Computed values

LAK on r²SCAN geometries gives an O atom (bonded to 2 In and 2 Zn; 3.19 Å from the defect) at an O vacancy (charge 0; the missing O was bonded to 2 In and 2 Zn; nearest metals In at 1.5 Å, Zn at 2.3 Å, In at 2.3 Å, Zn at 3.3 Å and Ga at 3.4 Å) in InGaZnO₄ (amorphous, low density, 5.24 g/cm³) (remark: such values missed their lab check; a learned potential made the glass) a quadrupole coupling C_Q of ¹⁷O of -1.81 MHz. r²SCAN ΔSCF on r²SCAN+rVV10 geometries predicts that a surface Ga atom (bonded to 3 P; 0.6 Å below the surface's top heavy atom; one of 6 alike) of pristine GaP (110) facet (remark: its calibration, in a metal, may not carry over) has a core-level Ga 2p3/2 binding energy (from the vacuum level, calibrated to one measured line) of 1122.35 eV. r2SCAN meta-GGA predicts that wurtzite AlN with Mg on 25% of the cation sites and Ti on 25% of the cation sites (stress-free, one quasi-random Al24Mg12Ti12N48 cell, single domain) (remark: the same calculation in r2SCAN+rVV10 missed its lab check) has a piezoelectric constant d33 of 15.6 pm/V, a piezoelectric constant d31 of -5.6 pm/V, a piezoelectric constant d15 of -1.9 pm/V and a piezoelectric constant d33,f of a clamped film (along c) of 9.24 pm/V. PBE0-D3(BJ)//ωB97X-D3(BJ) gives gaseous Ti(NEt2) (name: (diethylamido)titanium) (remark: not checked against measurements) an anion vertical detachment energy of 0.61 eV. HSE06 hybrid DFT predicts that an adatom of Ga on free-standing monolayer GaTe (remark: such sites, shapes and spins missed their lab check) has a net spin moment (charge +1) of 0.0 μB, a net spin moment (charge 0) of 1 μB and a net spin moment (charge -1) of 0.0 μB. BEEF-vdW on rev-vdW-DF2 geometries predicts that an ordered monolayer of the carboxylic acid C11H5F17O2 (R-COOH → RCOO* + H*, R = 1H,1H,2H,2H-perfluorodecyl, H* on a surface anion) on bare anatase TiO₂(101) slab (2-molecule cell, 3.45 molecules/nm²) (remark: not checked against measurements) has a reaction energy per molecule (from the uncoated surface and the gas, negative if favourable) of -1.78 eV. collision-limit rate theory on PW6B95-D3(BJ)//ωB97X-D3(BJ) predicts that the gas-phase ligand exchange TaBr5 + AlI3 → TaBr4I + AlBrI2 (remark: not checked against measurements; no saddle was found, and the real rate may be far lower) has a log10 of an upper bound on the rate constant in cm³ molecule⁻¹ s⁻¹ (100 °C, high-pressure limit) of -9.9, a log10 of an upper bound on the rate constant in cm³ molecule⁻¹ s⁻¹ (200 °C, high-pressure limit) of -9.9, a log10 of an upper bound on the rate constant in cm³ molecule⁻¹ s⁻¹ (300 °C, high-pressure limit) of -9.8 and a log10 of an upper bound on the rate constant in cm³ molecule⁻¹ s⁻¹ (400 °C, high-pressure limit) of -9.8. HSE06 hybrid DFT gives N on O's site in monoclinic HfO2 in P21/c (on the O site with 3 Hf neighbours at a mean 2.08 Å, net spin 1 μB at charge +2 and 0 μB at charge +1, in a metastable form at charge +2) (remark: one charge is never the lowest (negative U); the host also self-traps holes; such energies were too low in their lab check) a vertical emission energy if radiative (hole capture at charge +1) of 0.26 eV and a vertical photoionization energy (hole release from charge +2) of 2.95 eV. RPBE on rescaled r²SCAN geometries gives a freestanding 0.69 nm thick membrane with (100) surface orientation, made of tetragonal NbAs in I4₁md, tetragonal (4-layer slab) (remark: not checked against measurements) an excess energy over the bulk crystal (0 K) of 0.631 eV/atom and an excess energy per nominal surface area (0 K) of 1.95 J/m². RPA on r²SCAN's orbitals predicts that interstitial Na in amorphous Na₂Si₂O₅ (q = +1, mean over supercells) (remark: not checked against measurements; a learned potential made the glass; from 1 of 2 cells) has a change from r2SCAN in the barrier to migrate 10 Å from its lowest site of 0.05 eV. HSE06 hybrid DFT predicts that monoclinic (P21/c) Hf0.25Zr0.75O2 with uncompensated vacancies on 6.25% of the O sites (stress-free, one quasi-random Zr24Hf8O60 cell) (remark: not checked against measurements) has a shortest edge of the pseudocubic cell of 5.131 Å, a middle edge of the pseudocubic cell of 5.191 Å and a longest edge of the pseudocubic cell of 5.295 Å. r²SCAN+rVV10//rev-vdW-DF2 predicts that OH adsorbed on IrSi(011) with Si termination (axes b < a < c) (1.57 nm² surface supercell) (remark: not checked against measurements; the surface itself rearranges; lies above a mixture of thinner and denser layers in rev-vdW-DF2; the thin slab's top layer has slid) has a mean formation energy per adsorbate (15.3 per nm², against H2O(g) and H2(g)) of -0.59 eV.